First-principles data

compound  symmetry  functional  energy difference ΔE with respect to the R3m arrangement having 33% dissimilar-atom pairs [meV per atom]
KBiSSe  P2/m, monoclinic  PET-OMAD-S+D3(BJ) (machine-learned potential)  8.473